Simulation summary

We ran DFT-PBEsol on a neutral arsenic-site vacancy ($\mathrm{V_{As}}$) in cadmium metaarsenate (space group P$\bar{3}$1m, #162) (cell size N$_{atoms}$ = 27) and found that its mean radial displacement of the defect's first coordination shell (positive outward) is 0.093 Å and its largest host-atom relaxation distance is 0.099 Å.

We ran DFT-PBE on a neutral Ga vacancy (site 2 of 2) in InGaAs2 (space group R3m) (32-atom cell) and found that its mean radial displacement of the defect's first coordination shell (positive outward) is -0.203 Å and its largest host-atom relaxation distance is 0.534 Å.

When a neutral vanadium-on-molybdenum antisite in VMoN$_2$ (space group P6$_3$/mmc, #194) (cell size N$_{atoms}$ = 32) is calculated with DFT-PBE, the mean radial displacement of the defect's first coordination shell (positive outward) is -0.033 Å and the largest host-atom relaxation distance is 0.035 Å.

We ran DFT-PBE on a neutral tin-site vacancy ($\mathrm{V_{Sn}}$) (site 3 of 3) in HfSn$_3$O$_8$ (space group Pmmm, #47) (cell size N$_{atoms}$ = 24) and found that its mean radial displacement of the defect's first coordination shell (positive outward) is 0.126 Å and its largest host-atom relaxation distance is 0.155 Å.

When a neutral Zr vacancy in AlB2-type ZrB2 (space group P6/mmm) (24-atom cell) is calculated with DFT-PBE, the mean radial displacement of the defect's first coordination shell (positive outward) is -0.004 Å and the largest host-atom relaxation distance is 0.015 Å.

We ran DFT-PBEsol on a neutral oxygen-site vacancy ($\mathrm{V_{O}}$) (site 4 of 4) in SnGe$_2$SiO$_8$ (space group P2, #3) (cell size N$_{atoms}$ = 24) and found that its mean radial displacement of the defect's first coordination shell (positive outward) is -0.085 Å and its largest host-atom relaxation distance is 0.306 Å.

We ran DFT-r2SCAN on a neutral silicon-site vacancy ($\mathrm{V_{Si}}$) (site 1 of 2) in MoSiC$_2$ (space group P3m1, #156) (cell size N$_{atoms}$ = 32) and found that its mean radial displacement of the defect's first coordination shell (positive outward) is 0.197 Å and its largest host-atom relaxation distance is 0.235 Å.

When a neutral oxygen-site vacancy ($\mathrm{V_{O}}$) (site 4 of 6) in HfZr$_3$O$_8$ (space group Amm2, #38) (cell size N$_{atoms}$ = 24) is calculated with DFT-PBEsol, the mean radial displacement of the defect's first coordination shell (positive outward) is -0.043 Å and the largest host-atom relaxation distance is 0.100 Å.

When a neutral Cd vacancy in CdHgTe2 (space group P3m1) (36-atom cell) is calculated with DFT-PBEsol, the mean radial displacement of the defect's first coordination shell (positive outward) is -0.295 Å and the largest host-atom relaxation distance is 0.322 Å.

We ran DFT-r2SCAN on a neutral niobium-on-molybdenum antisite ($\mathrm{Nb_{Mo}}$) in NbMoC$_2$ (space group P$\bar{3}$m1, #164) (cell size N$_{atoms}$ = 36) and found that its mean radial displacement of the defect's first coordination shell (positive outward) is 0.024 Å and its largest host-atom relaxation distance is 0.078 Å.

We ran DFT-PBEsol on a neutral Si vacancy in Zr3W2Si3 (space group P63/mcm) (32-atom cell) and found that its mean radial displacement of the defect's first coordination shell (positive outward) is -0.039 Å and its largest host-atom relaxation distance is 0.612 Å.

When a neutral nickel vacancy ($\mathrm{V_{Ni}}$) in nickel (space group Fm$\bar{3}$m, #225) (cell size N$_{atoms}$ = 27) is calculated with DFT-PBE, the mean radial displacement of the defect's first coordination shell (positive outward) is -0.028 Å and the largest host-atom relaxation distance is 0.028 Å.

When a neutral Li vacancy (site 1 of 2) in Li2TaNbS6 (space group R3) (30-atom cell) is calculated with DFT-PBEsol, the mean radial displacement of the defect's first coordination shell (positive outward) is -0.019 Å and the largest host-atom relaxation distance is 0.098 Å.

When a neutral tantalum-site vacancy ($\mathrm{V_{Ta}}$) in Ta$_2$NbAl$_9$ (space group C2/m, #12) (cell size N$_{atoms}$ = 36) is calculated with DFT (LDA), the mean radial displacement of the defect's first coordination shell (positive outward) is -0.026 Å and the largest host-atom relaxation distance is 0.133 Å.

When a neutral O vacancy (site 6 of 7) in Cd2Zn5O7 (space group R3m) (42-atom cell) is calculated with DFT-PBE, the mean radial displacement of the defect's first coordination shell (positive outward) is -0.137 Å and the largest host-atom relaxation distance is 0.441 Å.

When a neutral gallium-on-indium antisite ($\mathrm{Ga_{In}}$) in InGaS$_2$ (space group P$\bar{3}$m1, #164) (32-atom simulation cell, +0.75% equibiaxial strain parallel to (0001)) is calculated with PBE+D3(BJ), the mean radial displacement of the defect's first coordination shell (positive outward) is -0.135 Å and the largest host-atom relaxation distance is 0.150 Å.

When a neutral selenium-site vacancy ($\mathrm{V_{Se}}$) (site 3 of 3) in Pt$_4$S$_3$Se$_3$Te$_2$ (space group Pm, #6) (cell size N$_{atoms}$ = 24) is calculated with PBE+D3(BJ), the mean radial displacement of the defect's first coordination shell (positive outward) is 0.003 Å and the largest host-atom relaxation distance is 0.117 Å.

We ran DFT (LDA) on a neutral indium-on-arsenic antisite ($\mathrm{In_{As}}$) (next to 3 Ga and 1 In) in InGa$_2$As$_2$Sb (space group P3m1, #156) (cell size N$_{atoms}$ = 24) and found that its mean radial displacement of the defect's first coordination shell (positive outward) is 0.074 Å and its largest host-atom relaxation distance is 0.114 Å.

When a neutral N vacancy in gamma-Ge3N4 (space group Fd-3m) (28-atom cell) is calculated with DFT-PBEsol, the mean radial displacement of the defect's first coordination shell (positive outward) is 0.001 Å and the largest host-atom relaxation distance is 0.143 Å.

When a neutral strontium-site vacancy ($\mathrm{V_{Sr}}$) in SrSiN$_2$ (space group P2$_1$/c, #14) (cell size N$_{atoms}$ = 32) is calculated with DFT-PBEsol, the mean radial displacement of the defect's first coordination shell (positive outward) is 0.120 Å and the largest host-atom relaxation distance is 0.333 Å.

When a neutral silicon-site vacancy ($\mathrm{V_{Si}}$) (site 11 of 11) in GeSi$_{11}$ (space group Cm, #8) (cell size N$_{atoms}$ = 36) is calculated with DFT-r2SCAN, the mean radial displacement of the defect's first coordination shell (positive outward) is -0.112 Å and the largest host-atom relaxation distance is 0.144 Å.

When a neutral lanthanum-site vacancy ($\mathrm{V_{La}}$) in LaY$_3$N$_4$ (space group Cmmm, #65) (cell size N$_{atoms}$ = 32) is calculated with DFT-PBEsol, the mean radial displacement of the defect's first coordination shell (positive outward) is 0.161 Å and the largest host-atom relaxation distance is 0.179 Å.

We ran PBE+D3(BJ) on a neutral Se vacancy (site 1 of 2) in Hf2SSe2Te (space group P3m1) (24-atom cell) and found that its mean radial displacement of the defect's first coordination shell (positive outward) is 0.036 Å and its largest host-atom relaxation distance is 0.037 Å.

We ran DFT-PBEsol on a neutral gallium-site vacancy ($\mathrm{V_{Ga}}$) in GaAlNAs (space group R3m, #160) (cell size N$_{atoms}$ = 28) and found that its mean radial displacement of the defect's first coordination shell (positive outward) is 0.494 Å and its largest host-atom relaxation distance is 0.502 Å.

When a neutral nitrogen-site vacancy ($\mathrm{V_{N}}$) (next to 6 Ti) in WTi$_3$N$_4$ (space group P$\bar{3}$m1, #164) (cell size N$_{atoms}$ = 32) is calculated with DFT (LDA), the mean radial displacement of the defect's first coordination shell (positive outward) is 0.041 Å and the largest host-atom relaxation distance is 0.046 Å.

We ran DFT-PBE on a neutral zinc-on-cadmium antisite ($\mathrm{Zn_{Cd}}$) in Mg$_2$CdZnTe$_4$ (space group P3m1, #156) (cell size N$_{atoms}$ = 32) and found that its mean radial displacement of the defect's first coordination shell (positive outward) is -0.136 Å and its largest host-atom relaxation distance is 0.140 Å.

We ran DFT-PBEsol on a neutral aluminum-site vacancy ($\mathrm{V_{Al}}$) (site 1 of 3) in InAl$_3$N$_4$ (space group Cm, #8) (cell size N$_{atoms}$ = 32) and found that its mean radial displacement of the defect's first coordination shell (positive outward) is 0.243 Å and its largest host-atom relaxation distance is 0.306 Å.

We ran DFT (LDA) on a neutral selenium-site vacancy ($\mathrm{V_{Se}}$) in CdHgSeTe (space group P3m1, #156) (cell size N$_{atoms}$ = 36) and found that its mean radial displacement of the defect's first coordination shell (positive outward) is -0.309 Å and its largest host-atom relaxation distance is 0.848 Å.

We ran DFT-PBE on a neutral molybdenum-site vacancy ($\mathrm{V_{Mo}}$) in ZrMoSi (space group Fmmm, #69) (cell size N$_{atoms}$ = 24) and found that its mean radial displacement of the defect's first coordination shell (positive outward) is 0.004 Å and its largest host-atom relaxation distance is 0.113 Å.

We ran DFT-PBEsol on a neutral tantalum-site vacancy ($\mathrm{V_{Ta}}$) in TaWMoRu (space group F$\bar{4}$3m, #216) (cell size N$_{atoms}$ = 32) and found that its mean radial displacement of the defect's first coordination shell (positive outward) is -0.027 Å and its largest host-atom relaxation distance is 0.065 Å.

We ran DFT-PBE on a neutral cobalt-site vacancy ($\mathrm{V_{Co}}$) in TiCoSi (space group P31m, #157) (cell size N$_{atoms}$ = 27) and found that its mean radial displacement of the defect's first coordination shell (positive outward) is 0.004 Å and its largest host-atom relaxation distance is 0.090 Å.

We ran DFT-PBE on a neutral gold-site vacancy ($\mathrm{V_{Au}}$) in W$_2$AuAl$_5$ (space group P4/mmm, #123) (cell size N$_{atoms}$ = 32) and found that its mean radial displacement of the defect's first coordination shell (positive outward) is -0.075 Å and its largest host-atom relaxation distance is 0.129 Å.